Within PBEsol, the rutile polymorph of TiO2 ((100) film strained 50% of the way to the lattice of MoO2, space group C2, the ideal rutile cell's axes, single domain at 0 K and fixed strain) (remark: the same calculation in r2SCAN+rVV10 missed its lab check; its symmetry isn't settled; undoped rutile TiO2 comes out much too soft) is found to have a large-signal εr (E ⊥ film plane, ±1 MV/cm) of 195, an induced polarization along the film normal at E = 1 MV/cm of 17.18 μC/cm² and a capacitive energy density at 1 MV/cm (E ⊥ film plane) of 9.19 J/cm³. perovskite SrTiO3 with 1 In and 1 Ta both substituting for Ti per 8 formula units (lowest arrangement found, stress-free, space group Cm, pseudocubic axes a ≤ b ≤ c, single domain at 0 K and fixed strain) was studied in LDA (remark: the same calculation in r2SCAN+rVV10 missed its lab check; functionals give different space groups; the cell is polar, so this may be a frozen ferroelectric's response; omits the quantum motion that keeps real SrTiO3 non-polar), where its εr along b between E = −1 and +1 MV/cm equals 150, its polarization change ΔP along b under a field of 1 MV/cm applied in the stiffer sense equals 12.71 μC/cm², its stored energy density ∫E dP from 0 to 1 MV/cm along b, on the stiffer side of the P–E curve equals 4.61 J/cm³, its induced polarization along b at 1 MV/cm for the field polarity with the larger response equals 13.69 μC/cm² and its stored energy density at 1 MV/cm along the b axis for the softer field polarity equals 4.72 J/cm³. SrTiO3 perovskite with 2 Y on Ti sites and 1 oxygen vacancy per 4 f.u. (lowest arrangement found, stress-free, space group Pm, pseudocubic axes a ≤ b ≤ c, single domain at 0 K and fixed strain) was studied in PBEsol (remark: the same calculation in r2SCAN+rVV10 missed its lab check; omits the quantum motion that keeps real SrTiO3 non-polar), where its large-signal εr (E ∥ a, ±1 MV/cm) equals 25.3, its change in a-axis polarization from 0 to 1 MV/cm for the field polarity with the smaller response equals 2.15 μC/cm², its Wst (1 MV/cm, E ∥ a, stiffer sense) equals 1.07 J/cm³, its change in a-axis polarization from 0 to 1 MV/cm for the field polarity with the larger response equals 2.15 μC/cm² and its energy-storage density W at E = 1 MV/cm (E ∥ a, softer sense) equals 1.08 J/cm³. rutile TiO2 codoped with 2 In_Ti and 1 W_Ti per 8 f.u. (lowest arrangement found, stress-free, space group Imm2, the ideal rutile cell's axes a ≤ b, single domain at 0 K and fixed strain) was studied in r2SCAN+rVV10 with PBEsol's Born charges and ε∞ (remark: this method missed its lab check; the cell is polar, so this may be a frozen ferroelectric's response; undoped rutile TiO2 comes out much too soft), where its εr along b between E = −1 and +1 MV/cm equals 81.6, its polarization change ΔP along b under a field of 1 MV/cm applied in the stiffer sense equals 7.12 μC/cm², its stored energy density ∫E dP from 0 to 1 MV/cm along b, on the stiffer side of the P–E curve equals 3.16 J/cm³, its induced polarization along b at 1 MV/cm for the field polarity with the larger response equals 7.16 μC/cm² and its stored energy density at 1 MV/cm along the b axis for the softer field polarity equals 3.19 J/cm³. the rutile polymorph of TiO2 ((111) film clamped to the lattice of IrO2, space group Cm, the ideal rutile cell's axes a ≤ b, single domain at 0 K and fixed strain) was studied in PBEsol (remark: the same calculation in r2SCAN+rVV10 missed its lab check; functionals disagree on whether it's polar; the cell is polar, so this may be a frozen ferroelectric's response; its symmetry isn't settled; undoped rutile TiO2 comes out much too soft), where its large-signal εr (E ⊥ film plane, ±1 MV/cm) equals 246, its P_ind normal to the film (E = 1 MV/cm, stiffer sense) equals 20.34 μC/cm² and its energy stored per unit volume at a through-thickness field of 1 MV/cm of the stiffer polarity equals 8.71 J/cm³. perovskite-type SrTiO3 ((111) film clamped to the lattice of SrNbO3, space group Cc, pseudocubic axes a ≤ b ≤ c, single domain at 0 K and fixed strain) was studied in r2SCAN+rVV10 with PBEsol's Born charges and ε∞ (remark: this method missed its lab check; the cell is polar, so this may be a frozen ferroelectric's response; omits the quantum motion that keeps real SrTiO3 non-polar), where its large-signal εr (E ⊥ film plane, ±1 MV/cm) equals 62.0, its P_ind normal to the film (E = 1 MV/cm, stiffer sense) equals 5.24 μC/cm² and its energy stored per unit volume at a through-thickness field of 1 MV/cm of the stiffer polarity equals 2.61 J/cm³. Within LDA, anatase-type TiO2 with Sn occupying 1 of the Ti sites in 8 formula units ((101) film at -2% biaxial strain, space group Cm, the ideal anatase cell's axes, single domain at 0 K and fixed strain) (remark: the same calculation in r2SCAN+rVV10 missed its lab check) is found to have a large-signal εr (E ⊥ film plane, ±1 MV/cm) of 52.8, a P_ind normal to the film (E = 1 MV/cm, stiffer sense) of 4.57 μC/cm² and an energy stored per unit volume at a through-thickness field of 1 MV/cm of the stiffer polarity of 2.26 J/cm³. Within PBEsol, perovskite SrTiO3 with 1 Sr replaced by La and 1 Ti by Al in a supercell of 4 formula units (lowest arrangement found, (110) film clamped to the lattice of SrRuO3, space group P1, pseudocubic axes a ≤ b, single domain at 0 K and fixed strain) (remark: the same calculation in r2SCAN+rVV10 missed its lab check; functionals disagree on how polar it is; for one orientation of the dopants; seems to include a switch that may be irreversible; the cell is polar, so this may be a frozen ferroelectric's response; omits the quantum motion that keeps real SrTiO3 non-polar) is found to have a large-signal εr (E ⊥ film plane, ±1 MV/cm) of 143, a P_ind normal to the film (E = 1 MV/cm, stiffer sense) of 7.54 μC/cm² and an energy stored per unit volume at a through-thickness field of 1 MV/cm of the stiffer polarity of 3.47 J/cm³. anatase TiO2 co-doped with 1 Al and 1 V on Ti sites per 8 formula units (lowest arrangement found, stress-free, space group P2, the ideal anatase cell's axes a ≤ b, single domain at 0 K and fixed strain) was studied in PBEsol (remark: the same calculation in r2SCAN+rVV10 missed its lab check; functionals disagree on whether it's polar; seems to include a switch that may be irreversible; the cell is polar, so this may be a frozen ferroelectric's response), where its εr along b between E = −1 and +1 MV/cm equals 95.0, its polarization change ΔP along b under a field of 1 MV/cm applied in the stiffer sense equals 6.15 μC/cm², its stored energy density ∫E dP from 0 to 1 MV/cm along b, on the stiffer side of the P–E curve equals 2.73 J/cm³, its induced polarization along b at 1 MV/cm for the field polarity with the larger response equals 10.51 μC/cm² and its stored energy density at 1 MV/cm along the b axis for the softer field polarity equals 3.54 J/cm³. the 8-formula-unit anatase TiO2 cell containing 2 Pb_Ti and 2 oxygen vacancies (V_O) (lowest arrangement found, stress-free, space group P-1, the ideal anatase cell's axes a ≤ b, single domain at 0 K and fixed strain) was studied in PBEsol (remark: the same calculation in r2SCAN+rVV10 missed its lab check; the anatase cell is probably only metastable), where its c-axis relative permittivity between −1 and +1 MV/cm equals 22.3, its Pc(Ec = 1 MV/cm) − Pc(0) for a field along c equals 1.89 μC/cm² and its energy storage density at 1 MV/cm along c equals 0.95 J/cm³. perovskite SrHfO3 ((110) film at -2% biaxial strain, space group Pnma, pseudocubic axes a ≤ b, single domain at 0 K and fixed strain) was studied in PBEsol (remark: not checked against measurements), where its large-signal εr (E ⊥ film plane, ±1 MV/cm) equals 29.8, its induced polarization along the film normal at E = 1 MV/cm equals 2.55 μC/cm² and its capacitive energy density at 1 MV/cm (E ⊥ film plane) equals 1.28 J/cm³. perovskite-phase SrTiO3 with Zr occupying 1 of the Ti sites in 4 formula units ((001) film clamped to the lattice of SrRuO3, space group P4, pseudocubic axes a ≤ b, single domain at 0 K and fixed strain) was studied in r2SCAN+rVV10 with PBEsol's Born charges and ε∞ (remark: this method missed its lab check; functionals give different space groups; for one orientation of the dopants; the cell is polar, so this may be a frozen ferroelectric's response; omits the quantum motion that keeps real SrTiO3 non-polar), where its large-signal εr (E ⊥ film plane, ±1 MV/cm) equals 42.4, its P_ind normal to the film (E = 1 MV/cm, stiffer sense) equals 3.46 μC/cm² and its energy stored per unit volume at a through-thickness field of 1 MV/cm of the stiffer polarity equals 1.70 J/cm³. the rutile polymorph of TiO2 ((101) film strained 25% of the way to the lattice of RuO2, space group P21/c, the ideal rutile cell's axes, single domain at 0 K and fixed strain) was studied in r2SCAN+rVV10 with PBEsol's Born charges and ε∞ (remark: this method missed its lab check; undoped rutile TiO2 comes out much too soft), where its large-signal εr (E ⊥ film plane, ±1 MV/cm) equals 265, its induced polarization along the film normal at E = 1 MV/cm equals 23.39 μC/cm² and its capacitive energy density at 1 MV/cm (E ⊥ film plane) equals 10.12 J/cm³. Within PBEsol, a (110) SrTiO3/BaTiO3 perovskite SL (2 and 2 cation planes in turn, stress-free, space group Pc, pseudocubic axes a ≤ b, single domain at 0 K and fixed strain) (remark: the same calculation in r2SCAN+rVV10 missed its lab check; seems to include a switch that may be irreversible; the cell is polar, so this may be a frozen ferroelectric's response; omits the quantum motion that keeps real SrTiO3 non-polar) is found to have a dielectric constant perpendicular to the layers from a finite difference between ±1 MV/cm of 361, an induced polarization perpendicular to the layers at E = 1 MV/cm of 31.83 μC/cm² and an energy-storage density W at E = 1 MV/cm (E ⊥ layers) of 5.82 J/cm³. Within PBEsol, TiO2:Ba (rutile, 1 Ba_Ti + 1 V_O in 16 f.u.) (lowest arrangement found, stress-free, space group P1, the ideal rutile cell's axes a ≤ b, single domain at 0 K and fixed strain) (remark: the same calculation in r2SCAN+rVV10 missed its lab check; the rutile cell is partly reconstructed; the rutile cell can't hold a distortion that may lower it; the cell is polar, so this may be a frozen ferroelectric's response; undoped rutile TiO2 comes out much too soft) is found to have a c-axis relative permittivity between −1 and +1 MV/cm of 82.8, a field-induced polarization at 1 MV/cm along c (stiffer field polarity) of 7.15 μC/cm², a charged energy density at 1 MV/cm along c, in the less polarisable sense of 3.56 J/cm³, a field-induced polarization at 1 MV/cm along c (softer field polarity) of 7.34 μC/cm² and a Wst at 1 MV/cm (field along the softer of ±c) of 3.70 J/cm³. TiO2:Ga (rutile, 2 Ga_Ti + 1 V_O in 8 f.u.) (lowest arrangement found, (101) film clamped to the lattice of IrO2, space group P1, the ideal rutile cell's axes, single domain at 0 K and fixed strain) was studied in LDA (remark: the same calculation in r2SCAN+rVV10 missed its lab check; for one orientation of the dopants; undoped rutile TiO2 comes out much too soft), where its large-signal εr (E ⊥ film plane, ±1 MV/cm) equals 75.1, its P_ind normal to the film (E = 1 MV/cm, stiffer sense) equals 6.20 μC/cm² and its energy stored per unit volume at a through-thickness field of 1 MV/cm of the stiffer polarity equals 3.03 J/cm³. Within r2SCAN+rVV10 with PBEsol's Born charges and ε∞, a periodic (001) heterostructure of rutile-structured TiO2 and ZrO2 (1 and 3 cation planes in turn, stress-free, space group Cmmm, the ideal rutile cell's axes a ≤ b, single domain at 0 K and fixed strain) (remark: this method missed its lab check; undoped rutile TiO2 comes out much too soft) is found to have a dielectric constant perpendicular to the layers from a finite difference between ±1 MV/cm of 76.3, an induced polarization perpendicular to the layers at E = 1 MV/cm of 6.67 μC/cm² and an energy-storage density W at E = 1 MV/cm (E ⊥ layers) of 3.26 J/cm³. Within r2SCAN+rVV10 with PBEsol's Born charges and ε∞, RP-phase Sr3Ti2O7 co-doped with 1 Al and 1 Nb at the Ti site per 2 f.u. (lowest arrangement found, stress-free, space group Amm2, the ideal Ruddlesden-Popper cell's axes a ≤ b, single domain at 0 K and fixed strain) (remark: this method missed its lab check) is found to have an εr along b between E = −1 and +1 MV/cm of 53.5, a b-axis polarization induced by an electric field of 1 MV/cm of 4.64 μC/cm² and a stored energy density U under an electric field of 1 MV/cm along b of 2.24 J/cm³. Within PBEsol, rutile TiO2 with 2 Bi for Ti and 1 O vacancy in 12 formula units (lowest arrangement found, stress-free, space group Pm, the ideal rutile cell's axes a ≤ b, single domain at 0 K and fixed strain) (remark: the same calculation in r2SCAN+rVV10 missed its lab check; the rutile cell is partly reconstructed; the rutile cell can't hold a distortion that may lower it; functionals disagree on whether it's polar; the cell is polar, so this may be a frozen ferroelectric's response; undoped rutile TiO2 comes out much too soft) is found to have an εr along b between E = −1 and +1 MV/cm of 47.4, a polarization change ΔP along b under a field of 1 MV/cm applied in the stiffer sense of 4.09 μC/cm², a stored energy density ∫E dP from 0 to 1 MV/cm along b, on the stiffer side of the P–E curve of 2.03 J/cm³, an induced polarization along b at 1 MV/cm for the field polarity with the larger response of 4.13 μC/cm² and a stored energy density at 1 MV/cm along the b axis for the softer field polarity of 2.06 J/cm³. Within r2SCAN+rVV10 with PBEsol's Born charges and ε∞, the rutile polymorph of TiO2 ((001) film at -2% biaxial strain, space group P42/mnm, the ideal rutile cell's axes a ≤ b, single domain at 0 K and fixed strain) (remark: this method missed its lab check; undoped rutile TiO2 comes out much too soft) is found to have a large-signal εr (E ⊥ film plane, ±1 MV/cm) of 232, an induced polarization along the film normal at E = 1 MV/cm of 20.42 μC/cm² and a capacitive energy density at 1 MV/cm (E ⊥ film plane) of 9.50 J/cm³. rutile TiO2 with 1 Al for Ti and 1 F for O in 8 formula units (lowest arrangement found, (101) film clamped to the lattice of IrO2, space group P1, the ideal rutile cell's axes, single domain at 0 K and fixed strain) was studied in LDA (remark: the same calculation in r2SCAN+rVV10 missed its lab check; for one orientation of the dopants; undoped rutile TiO2 comes out much too soft), where its large-signal εr (E ⊥ film plane, ±1 MV/cm) equals 96.1, its P_ind normal to the film (E = 1 MV/cm, stiffer sense) equals 8.20 μC/cm² and its energy stored per unit volume at a through-thickness field of 1 MV/cm of the stiffer polarity equals 4.02 J/cm³. Within LDA, rutile TiO2 with 2 In for Ti and 2 Ta for Ti in 8 formula units (lowest arrangement found, stress-free, space group Ima2, the ideal rutile cell's axes a ≤ b, single domain at 0 K and fixed strain) (remark: the same calculation in r2SCAN+rVV10 missed its lab check; undoped rutile TiO2 comes out much too soft) is found to have an εr along b between E = −1 and +1 MV/cm of 90.1, a b-axis polarization induced by an electric field of 1 MV/cm of 7.89 μC/cm² and a stored energy density U under an electric field of 1 MV/cm along b of 3.81 J/cm³. Within r2SCAN+rVV10 with PBEsol's Born charges and ε∞, rock-salt MgO with 6 Be for Mg in 16 formula units (lowest arrangement found, stress-free, space group P1, pseudocubic axes a ≤ b ≤ c, single domain at 0 K and fixed strain) (remark: not checked against measurements; the rock-salt cell is probably only metastable; the rock-salt cell is far from its ideal form; r2SCAN+rVV10 misses the rise in permittivity seen in real (Be,Mg)O films) is found to have a c-axis relative permittivity between −1 and +1 MV/cm of 17.9, a field-induced polarization at 1 MV/cm along c (stiffer field polarity) of 1.49 μC/cm², a charged energy density at 1 MV/cm along c, in the less polarisable sense of 0.75 J/cm³, a field-induced polarization at 1 MV/cm along c (softer field polarity) of 1.51 μC/cm² and a Wst at 1 MV/cm (field along the softer of ±c) of 0.74 J/cm³. perovskite SrHfO3 with 6 Ba for Sr in 8 formula units (one quasi-random cell, stress-free, space group P2/m, pseudocubic axes a ≤ b ≤ c, single domain at 0 K and fixed strain) was studied in PBEsol (remark: not checked against measurements; its symmetry isn't settled), where its εr along b between E = −1 and +1 MV/cm equals 44.4, its b-axis polarization induced by an electric field of 1 MV/cm equals 3.84 μC/cm² and its stored energy density U under an electric field of 1 MV/cm along b equals 1.92 J/cm³. perovskite-type CaTiO3 ((001) film at -1% biaxial strain, space group Pm, pseudocubic axes a ≤ b, single domain at 0 K and fixed strain) was studied in r2SCAN+rVV10 with PBEsol's Born charges and ε∞ (remark: this method missed its lab check; functionals disagree on whether it's polar; seems to include a switch that may be irreversible; the cell is polar, so this may be a frozen ferroelectric's response; r2SCAN+rVV10 overestimates undoped CaTiO3's permittivity), where its large-signal εr (E ⊥ film plane, ±1 MV/cm) equals 237, its P_ind normal to the film (E = 1 MV/cm, stiffer sense) equals 10.13 μC/cm² and its energy stored per unit volume at a through-thickness field of 1 MV/cm of the stiffer polarity equals 4.05 J/cm³. Be-doped rock-salt MgO (1 Be replacing Mg in 16 formula units) ((111) film at -1% biaxial strain, space group Cm, pseudocubic axes a ≤ b ≤ c, single domain at 0 K and fixed strain) was studied in LDA (remark: not checked against measurements; r2SCAN+rVV10 misses the rise in permittivity seen in real (Be,Mg)O films), where its large-signal εr (E ⊥ film plane, ±1 MV/cm) equals 10.4, its P_ind normal to the film (E = 1 MV/cm, stiffer sense) equals 0.83 μC/cm² and its energy stored per unit volume at a through-thickness field of 1 MV/cm of the stiffer polarity equals 0.41 J/cm³. Within LDA, rock-salt MgO with 2 Be for Mg in 16 formula units (one quasi-random cell, (111) film at +1% biaxial strain, space group P1, pseudocubic axes a ≤ b ≤ c, single domain at 0 K and fixed strain) (remark: not checked against measurements; r2SCAN+rVV10 misses the rise in permittivity seen in real (Be,Mg)O films) is found to have a large-signal εr (E ⊥ film plane, ±1 MV/cm) of 9.80, an induced polarization along the film normal at E = 1 MV/cm of 0.78 μC/cm² and a capacitive energy density at 1 MV/cm (E ⊥ film plane) of 0.39 J/cm³. Within LDA, perovskite SrTiO3 with 1 Sr replaced by La and 1 Ti by Al in a supercell of 4 formula units (lowest arrangement found, (111) film at -2% biaxial strain, space group P1, pseudocubic axes a ≤ b ≤ c, single domain at 0 K and fixed strain) (remark: the same calculation in r2SCAN+rVV10 missed its lab check; for one orientation of the dopants; the cell is polar, so this may be a frozen ferroelectric's response; omits the quantum motion that keeps real SrTiO3 non-polar) is found to have a large-signal εr (E ⊥ film plane, ±1 MV/cm) of 63.3, a P_ind normal to the film (E = 1 MV/cm, stiffer sense) of 5.30 μC/cm² and an energy stored per unit volume at a through-thickness field of 1 MV/cm of the stiffer polarity of 2.59 J/cm³. Within PBEsol, Ruddlesden-Popper Sr3Ti2O7 (stress-free, space group I4/mmm, the ideal Ruddlesden-Popper cell's axes a ≤ b, single domain at 0 K and fixed strain) (remark: the same calculation in r2SCAN+rVV10 missed its lab check) is found to have an εr along b between E = −1 and +1 MV/cm of 136, a b-axis polarization induced by an electric field of 1 MV/cm of 11.94 μC/cm² and a stored energy density U under an electric field of 1 MV/cm along b of 5.09 J/cm³. Within LDA, a (001) SrTiO3/SrSnO3 perovskite SL (1 and 1 cation planes in turn, stress-free, space group P1, pseudocubic axes a ≤ b, single domain at 0 K and fixed strain) (remark: the same calculation in r2SCAN+rVV10 missed its lab check; functionals disagree on how polar it is; the cell is polar, so this may be a frozen ferroelectric's response; its symmetry isn't settled; omits the quantum motion that keeps real SrTiO3 non-polar) is found to have a dielectric constant perpendicular to the layers from a finite difference between ±1 MV/cm of 31.2, a polarization induced by 1 MV/cm (normal to the layers, in the stiffer sense) of 2.60 μC/cm², an energy density stored at 1 MV/cm (normal to the layers, in the stiffer sense) of 1.29 J/cm³, a polarization induced by 1 MV/cm (normal to the layers, in the softer sense) of 2.75 μC/cm² and an energy density stored at 1 MV/cm (normal to the layers, in the softer sense) of 1.32 J/cm³. Within r2SCAN+rVV10 with PBEsol's Born charges and ε∞, rutile TiO2 ((001) film strained 25% of the way to the lattice of RhO2, space group P42/mnm, the ideal rutile cell's axes a ≤ b, single domain at 0 K and fixed strain) (remark: this method missed its lab check; undoped rutile TiO2 comes out much too soft) is found to have a large-signal εr (E ⊥ film plane, ±1 MV/cm) of 278, an induced polarization along the film normal at E = 1 MV/cm of 24.51 μC/cm² and a capacitive energy density at 1 MV/cm (E ⊥ film plane) of 10.88 J/cm³. Within PBEsol, RP Ca4Ti3O10 (stress-free, space group P21/c, the ideal Ruddlesden-Popper cell's axes a ≤ b, single domain at 0 K and fixed strain) (remark: the same calculation in r2SCAN+rVV10 missed its lab check; the Ruddlesden-Popper cell can't hold tilts that may lower it) is found to have an εr along b between E = −1 and +1 MV/cm of 132, a b-axis polarization induced by an electric field of 1 MV/cm of 11.63 μC/cm² and a stored energy density U under an electric field of 1 MV/cm along b of 4.94 J/cm³.